First-principles data

Q: What does harmonic transition-state theory on optB88-vdW//rev-vdW-DF2 give for the TiCl$_4$ + AlH$_2$ → AlH$_2$Cl + TiCl$_3$ reaction with all species adsorbed on Al-terminated Al$_3$Ti(110) (remark: the same calculation in rev-vdW-DF2 missed its lab check on barriers)?
A: The log10 of the forward rate constant in site⁻¹ s⁻¹ at 200 °C and unit coverages is 9.1, the log10 of the forward rate constant in site⁻¹ s⁻¹ at 300 °C and unit coverages is 9.8, the log10 of the forward rate constant in site⁻¹ s⁻¹ at 400 °C and unit coverages is 10.3 and the common logarithm of the rate constant of the back reaction in s⁻¹ per site, at 300 °C and unit coverages is 10.2.

Task: estimate the CCSD(T)//PBE0-D3(BJ) result for the gas-phase reaction SeH(tBu) → Se + isobutane (remark: not checked against measurements).
Answer: heat of reaction at 298 K (ΔH, negative if exothermic) 163.5 kJ mol⁻¹

Task: estimate the HSE06 ΔSCF result for a Si atom (bonded to 4 Si at 2.35 Å; 8.5 Å into the Si0.75Ge0.25 from the interface) in a stack of SiO$_2$-capped Si$_{0.75}$Ge$_{0.25}$(110) pseudomorphically strained to silicon (remark: atoms' shifts narrowly missed their lab check; one small model of the interface; the frozen core made Si's shifts 12% too large in test molecules).
Answer: E$_B$ − ⟨E$_B$⟩ for Si 2p (average taken inside the Si$_{0.75}$Ge$_{0.25}$) -0.02 eV

Q: What does r2SCAN+rVV10//rev-vdW-DF2 give for the reaction CH3CH* → CH3C* + H* on Mo(321) (remark: not checked against measurements)?
A: The Δ$_r$E for separately adsorbed species is -0.83 eV.